## Cd1 Li2 Pb1 (#225)
r²SCAN results
mean density of states in a window of roughly ±0.2 eV centred on EF: 0.325 states/eV per atom
⟨vF⟩: 10.47 10⁵ m/s
G_VRH: 17.30 GPa
Hill-averaged Young's modulus: 44.78 GPa
C11: 43.46 GPa
C12: 32.62 GPa

## LiCuBi2S6 (R3), +2.4% biaxial strain in the (0001) plane
r²SCAN results
calculated band gap: 0.00 eV

## titanium(III) nitride (#194), in the HfN lattice
GGA-PBE results
remark: doubtful
⟨vF⟩: 2.860 10⁵ m/s

## ordered In₀.₂Ga₀.₄Al₀.₄P (#160), in the InGa₂Al₂As₅ lattice
GGA-PBEsol results
electron effective mass: 0.08 m₀